crystal, space group, system, method, volume per atom [Å^3/atom]
InGa₂PSb₂, P3m1, 4 GPa, DFT-PBEsol, 25.8
ordered Ge₀.₁₂₅Si₀.₈₇₅, Amm2, -, DFT-PBEsol, 20.4